First-principles data

barium palladium tin antimonide BaPd2SnSb (#11), (010) surface, 4.7 Å film; HSE06 (remark: doubtful: it includes the strain energy of another functional's geometry); surface energy: 0.70 J/m²
Y2CoNi3Ge4 (P-4m2); PBEsol; net magnetic moment: 0.08 μB per atom
Nb4TaIr11 (P4/mmm), middle pair; mBEEF (remark: doubtful: it includes the strain energy of another functional's geometry); interaction energy of the pair (negative for attraction): -0.339 eV
calcium gold silicide CaAu2Si2 (#139), (100) surface, 12.9 Å film; PBEsol; density of states within about 0.2 eV of the Fermi level: 0.395 states/eV per atom
Fe-Ni-Pt compound Fe2Ni3Pt4 (#42); EAM (force field); volume: 12.4 Å³ per atom
Zn-Al compound ZnAl (#123), Cd dopant on a Zn site (CdZn), 1 in 16; r²SCAN+SOC (remark: doubtful: it includes the strain energy of another functional's geometry); substitution energy: 0.53 eV
Ta4Te7S (Pm); rev-vdW-DF2; mean distance from S to its 3 nearest neighbours: 2.464 Å; mean distance from Te to its 3 nearest neighbours: 2.804 Å
As2BaP (#12); SCAN+rVV10; theoretical smallest direct gap: 1.170 eV